Compound  Symmetry  Method  E_form [eV atom⁻¹]
W₇MnO₂₄  #2  r2SCAN+U  -2.00
Mg₃K₂Cs₂F₁₀  #139  r2SCAN+rVV10  -3.53
Co₃Mn₂As  #194  r²SCAN  -0.17
MnMg₂N₂  #164  r2SCAN+rVV10  -0.70
Hf₁₅BiAcSr₁₅O₄₈  #1  r2SCAN0  -3.60
Ga₆CoNa  #123  r²SCAN  -0.12
ReZn₂As₃O₁₃  #147  r2SCAN+rVV10  -1.54
HfPd4PtAu4  Cmmm  r²SCAN  -0.45